amorphous La18.18Si18.18O63.64, Sn_Si, average over sites by DFT-HSE06 (remark: this method missed its lab check; a learned potential made the glass) => ε_vert(0→-1) − E_VBM 5.76 eV, 0 → -1 charge transition level below the conduction band bottom, atoms fixed in the relaxed structure of charge state 0 0.09 eV, ε_vert(-1→0) − E_VBM 1.70 eV, -1 → 0 charge transition level below the conduction band bottom, atoms fixed in the relaxed structure of charge state -1 4.13 eV, ε_vert(-1→-2) − E_VBM 4.74 eV, -1 → -2 charge transition level below the conduction band bottom, atoms fixed in the relaxed structure of charge state -1 1.09 eV
amorphous Y40O60, V_O, average over sites by DFT-HSE06 (remark: this method missed its lab check; a learned potential made the glass; often inside a band) => ε_vert(+1→0) − E_VBM 5.18 eV, +1 → 0 charge transition level below the conduction band bottom, atoms fixed in the relaxed structure of charge state +1 0.02 eV
amorphous Zr18.18Al18.18O63.64, Ta_Zr, average over sites by DFT-HSE06 (remark: this method missed its lab check; a learned potential made the glass; only 3 of 6 sites gave a value) => ε_vert(+1→0) − E_VBM 5.11 eV, +1 → 0 charge transition level below the conduction band bottom, atoms fixed in the relaxed structure of charge state +1 0.20 eV
amorphous Hf33.33O66.67, C_i, average over sites by DFT-HSE06 (remark: this method missed its lab check; a learned potential made the glass) => ε_vert(-1→0) − E_VBM 2.13 eV, -1 → 0 charge transition level below the conduction band bottom, atoms fixed in the relaxed structure of charge state -1 3.48 eV, ε_vert(-1→-2) − E_VBM 4.96 eV, -1 → -2 charge transition level below the conduction band bottom, atoms fixed in the relaxed structure of charge state -1 0.66 eV, ε_vert(-2→-1) − E_VBM 2.10 eV, -2 → -1 charge transition level below the conduction band bottom, atoms fixed in the relaxed structure of charge state -2 3.52 eV
amorphous Al50N50, Co_Al, average over sites by DFT-HSE06 (remark: this method missed its lab check in oxides; a learned potential made the glass; only 3 of 6 sites gave a value; often inside a band) => ε_vert(-1→-2) − E_VBM 4.20 eV, -1 → -2 charge transition level below the conduction band bottom, atoms fixed in the relaxed structure of charge state -1 -0.65 eV
amorphous Zr16.67Si16.67O66.67, C_O, average over sites by DFT-HSE06 (remark: this method missed its lab check; a learned potential made the glass; only 1 of 6 sites gave a value) => ε_vert(0→-1) − E_VBM 5.17 eV, 0 → -1 charge transition level below the conduction band bottom, atoms fixed in the relaxed structure of charge state 0 0.51 eV
amorphous ZrO2, Tl on Zr's site, mean over sites by DFT-HSE06 (remark: this method missed its lab check; a learned potential made the glass) => ε_vert(0→-1) − E_VBM 2.72 eV, 0 → -1 charge transition level below the conduction band bottom, atoms fixed in the relaxed structure of charge state 0 2.49 eV, ε_vert(-1→0) − E_VBM 0.16 eV, -1 → 0 charge transition level below the conduction band bottom, atoms fixed in the relaxed structure of charge state -1 5.09 eV, ε_vert(-1→-2) − E_VBM 5.04 eV, -1 → -2 charge transition level below the conduction band bottom, atoms fixed in the relaxed structure of charge state -1 0.17 eV
amorphous Al42.86O42.86N14.29, H_i, average over sites by DFT-HSE06 (remark: this method missed its lab check in oxides; a learned potential made the glass; only 2 of 6 sites gave a value) => ε_vert(0→+1) − E_VBM 1.25 eV, 0 → +1 charge transition level below the conduction band bottom, atoms fixed in the relaxed structure of charge state 0 3.58 eV
amorphous Si36.36O45.45N18.18, Mo_Si, average over sites by DFT-HSE06 (remark: this method missed its lab check in oxides; a learned potential made the glass; HSE06 spreads holes too much in silica) => ε_vert(+2→+1) − E_VBM 1.10 eV, +2 → +1 charge transition level below the conduction band bottom, atoms fixed in the relaxed structure of charge state +2 4.36 eV, ε_vert(+1→0) − E_VBM 2.80 eV, +1 → 0 charge transition level below the conduction band bottom, atoms fixed in the relaxed structure of charge state +1 2.65 eV, ε_vert(0→+1) − E_VBM 0.72 eV, 0 → +1 charge transition level below the conduction band bottom, atoms fixed in the relaxed structure of charge state 0 4.73 eV
amorphous Hf18.18Si18.18O45.45N18.18, Na_i, average over sites by DFT-HSE06 (remark: this method missed its lab check in oxides; a learned potential made the glass; only 1 of 6 sites gave a value) => ε_vert(0→+1) − E_VBM 2.62 eV, 0 → +1 charge transition level below the conduction band bottom, atoms fixed in the relaxed structure of charge state 0 2.01 eV
amorphous Hf16.67Si16.67O66.67, Fe_Si, average over sites by DFT-HSE06 (remark: this method missed its lab check; a learned potential made the glass; only 1 of 6 sites gave a value) => ε_vert(0→+1) − E_VBM -0.32 eV, 0 → +1 charge transition level below the conduction band bottom, atoms fixed in the relaxed structure of charge state 0 6.24 eV
amorphous Al25Si12.5O62.5, Cr_Si, average over sites by DFT-HSE06 (remark: this method missed its lab check; a learned potential made the glass; HSE06 spreads holes too much in silica; only 3 of 6 sites gave a value) => ε_vert(+2→+1) − E_VBM 1.30 eV, +2 → +1 charge transition level below the conduction band bottom, atoms fixed in the relaxed structure of charge state +2 4.37 eV
amorphous Mg14.29Al28.57O57.14, O_i, average over sites by DFT-HSE06 (remark: this method missed its lab check; a learned potential made the glass) => ε_vert(+1→0) − E_VBM 3.10 eV, +1 → 0 charge transition level below the conduction band bottom, atoms fixed in the relaxed structure of charge state +1 2.10 eV, ε_vert(-1→-2) − E_VBM 4.03 eV, -1 → -2 charge transition level below the conduction band bottom, atoms fixed in the relaxed structure of charge state -1 1.18 eV
amorphous SiO2, Co on Si's site, mean over sites by DFT-HSE06 (remark: this method missed its lab check; a learned potential made the glass; HSE06 spreads holes too much in silica; only 1 of 6 sites gave a value) => ε_vert(0→+1) − E_VBM -0.47 eV, 0 → +1 charge transition level below the conduction band bottom, atoms fixed in the relaxed structure of charge state 0 7.95 eV
amorphous Si40N40O20, Mn_Si, average over sites by DFT-HSE06 (remark: this method missed its lab check in oxides; a learned potential made the glass; only 2 of 6 sites gave a value) => ε_vert(0→+1) − E_VBM -0.13 eV, 0 → +1 charge transition level below the conduction band bottom, atoms fixed in the relaxed structure of charge state 0 5.01 eV
amorphous In$_{0.1429}$Ga$_{0.1429}$Zn$_{0.1429}$O$_{0.5714}$, Te replacing In, averaged over sites by DFT-HSE06 (remark: this method missed its lab check; a learned potential made the glass; often inside a band) => ε_vert(+2→+3) − E_VBM 0.02 eV, +2 → +3 charge transition level below the conduction band bottom, atoms fixed in the relaxed structure of charge state +2 2.67 eV, ε_vert(+1→+2) − E_VBM -0.16 eV, +1 → +2 charge transition level below the conduction band bottom, atoms fixed in the relaxed structure of charge state +1 2.89 eV